Calculated properties

r2SCAN run on Th3Ni5 in P-62m finished: DOS at EF = 0.57 per eV per atom
r2SCAN+rVV10 run on CsNa2Bi in P-3m1 finished: mean Cs Bader volume = 43.9 Å3, mean Na Bader volume = 13.0 Å3, mean Bi Bader volume = 80.2 Å3